Simulation summary

r2SCAN+rVV10 predicts that Sc2FeRuIn2 (No. 38) (+3.6% axial strain along [100] at fixed cross-section) has an energy relative to the unstrained cell of 15.34 meV/atom and a uniaxial stress, positive in tension of 7.496 GPa.
PET-MAD-S 1.6 (machine-learned potential) gives BaAsF (No. 63) ((001) plane strained biaxially by +1%) an energy relative to the unstrained cell of 1.417 meV/atom and a mean in-plane stress, positive in tension of 0.906 GPa.
revTPSS predicts that Al4P3As (P-4m2) (+1.6% uniaxial strain along [100]) has an energy relative to the unstrained cell of 1.971 meV/atom and a uniaxial stress, positive in tension of 1.869 GPa.
PET-OMAD-S (machine-learned potential) gives rock-salt YN (Fm-3m) (+1.5% uniaxial strain along [001]) an energy relative to the unstrained cell of 2.816 meV/atom and a uniaxial stress, positive in tension of 4.093 GPa.
LDA gives CsRb2MgBr5 (No. 71) ((100) plane strained biaxially by +1.5%, remaining dimensions unchanged) an energy relative to the unstrained cell of 2.419 meV/atom and a mean in-plane stress, positive in tension of 0.714 GPa.
Stillinger-Weber (force field) gives hexagonal gallium mononitride (sheared by +2.25% between the [1-100] and [11-20] axes) an energy relative to the unstrained cell of 1.936 meV/atom and a shear stress of 2.418 GPa.
PBEsol gives KNaTa2O6 (No. 225) ((001) plane strained biaxially by -1.5%) an energy relative to the unstrained cell of 9.944 meV/atom and a mean in-plane stress, positive in tension of -8.449 GPa.
PET-OMat-S (machine-learned potential) gives YInSc2Te2 (No. 99) ((001) plane strained biaxially by +1.6%, remaining dimensions unchanged) an energy relative to the unstrained cell of 5.047 meV/atom and a mean in-plane stress, positive in tension of 1.804 GPa.
GFN1-xTB (tight binding) gives Ga3P2As (No. 119) ((001) plane strained biaxially by -3%, remaining dimensions unchanged) an energy relative to the unstrained cell of 19.98 meV/atom and a mean in-plane stress, positive in tension of -5.009 GPa.
r²SCAN predicts that GeSiO4 (No. 109) (+2% strain applied along the [110] axis) has an energy relative to the unstrained cell of 2.690 meV/atom and a uniaxial stress, positive in tension of 5.074 GPa.
r2SCAN+D3(BJ) gives HfZrSnS6 (No. 8) ((001) plane strained biaxially by -1%) an energy relative to the unstrained cell of 2.354 meV/atom and a mean in-plane stress, positive in tension of -1.676 GPa.
LDA gives PbSnSeTe (No. 38) ((010) plane strained biaxially by +1%) an energy relative to the unstrained cell of 1.118 meV/atom and a mean in-plane stress, positive in tension of 0.642 GPa.
PBEsol gives Mg3Zn2O5 (No. 12) ((010) plane strained biaxially by -1.5%) an energy relative to the unstrained cell of 4.811 meV/atom and a mean in-plane stress, positive in tension of -5.515 GPa.
PBEsol gives half-Heusler TaRuSb (+2.4% strain applied along the [001] axis) an energy relative to the unstrained cell of 6.329 meV/atom and a uniaxial stress, positive in tension of 4.479 GPa.
SCAN+rVV10 gives InGaAl2N4 (No. 160) ((0001) plane strained biaxially by -3.6%) an energy relative to the unstrained cell of 42.26 meV/atom and a mean in-plane stress, positive in tension of -16.75 GPa.
PET-MAD-S 1.6 (machine-learned potential) predicts that Zr2N2Te (No. 194) ((0001) plane strained biaxially by -1%) has an energy relative to the unstrained cell of 3.045 meV/atom and a mean in-plane stress, positive in tension of -2.963 GPa.
PBEsol predicts that zinc-blende ZnSe (F-43m) (+3% uniaxial strain along [001], other dimensions held) has an energy relative to the unstrained cell of 5.461 meV/atom and a uniaxial stress, positive in tension of 2.578 GPa.
PBEsol predicts that 2H-carborundum (No. 186) (-0.5% strain applied along the [11-20] axis) has an energy relative to the unstrained cell of 0.414 meV/atom and a uniaxial stress, positive in tension of -2.412 GPa.
OFR2 gives A15 V3Au ((001) plane strained biaxially by -1.2%) an energy relative to the unstrained cell of 5.778 meV/atom and a mean in-plane stress, positive in tension of -5.470 GPa.
MACE-MPA-0 (machine-learned potential) predicts that Mg2Zn3Te5 (No. 119) (+1.5% strain applied along the [110] axis) has an energy relative to the unstrained cell of 0.607 meV/atom and a uniaxial stress, positive in tension of 0.417 GPa.
LDA predicts that Cd2Si2PSbAs2 (No. 5) (+2% axial strain along [010] at fixed cross-section) has an energy relative to the unstrained cell of 2.988 meV/atom and a uniaxial stress, positive in tension of 2.037 GPa.
GFN1-xTB (tight binding) gives Pb5Se4Te (No. 12) (+1.5% strain applied along the [001] axis) an energy relative to the unstrained cell of 0.979 meV/atom and a uniaxial stress, positive in tension of 0.793 GPa.
r²SCAN gives BaGa (No. 166) (-3% strain applied along the [11-20] axis) an energy relative to the unstrained cell of 5.533 meV/atom and a uniaxial stress, positive in tension of -1.591 GPa.
MACE-MPA-0 (machine-learned potential) predicts that YScIn2N4 (C2/m) (-2.4% biaxial strain in the (001) plane) has an energy relative to the unstrained cell of 12.09 meV/atom and a mean in-plane stress, positive in tension of -6.521 GPa.
PBEsol+D3(BJ) predicts that C-type lutetium disilicate ((100) plane strained biaxially by -3%) has an energy relative to the unstrained cell of 12.72 meV/atom and a mean in-plane stress, positive in tension of -5.564 GPa.
PBEsol+U predicts that AgZn2InO4 (I-42m) (-3% uniaxial strain along [110]) has an energy relative to the unstrained cell of 3.494 meV/atom and a uniaxial stress, positive in tension of -2.752 GPa.
MACE-MPA-0 (machine-learned potential) gives CaYSeS (R3m) (+3.6% shear strain between [0001] and [1-100]) an energy relative to the unstrained cell of 5.549 meV/atom and a shear stress of 2.125 GPa.
PET-MAD-S 1.6 (machine-learned potential) gives caesium nitrate (No. 59) ((100) plane strained biaxially by +1%) an energy relative to the unstrained cell of 0.541 meV/atom and a mean in-plane stress, positive in tension of 0.481 GPa.
r²SCAN gives HfSn2PtS8 (No. 12) ((100) plane strained biaxially by -1.5%) an energy relative to the unstrained cell of 2.535 meV/atom and a mean in-plane stress, positive in tension of -1.237 GPa.
AM05 predicts that K2Li2TiSe4 (No. 21) (sheared by +1.5% between the [100] and [001] axes) has an energy relative to the unstrained cell of 0.218 meV/atom and a shear stress of 0.171 GPa.
MACE-MPA-0 (machine-learned potential) predicts that NiSbO2 (No. 20) (+1% strain applied along the [100] axis) (remark: doubtful: it relaxed to a cell whose proportions differ from the given one's by over 8%) has an energy relative to the unstrained cell of 0.189 meV/atom and a uniaxial stress, positive in tension of 0.373 GPa.
r2SCAN-L gives Sr4GeTeI2 (No. 10) (+1.5% strain applied along the [100] axis) an energy relative to the unstrained cell of 0.938 meV/atom and a uniaxial stress, positive in tension of 0.593 GPa.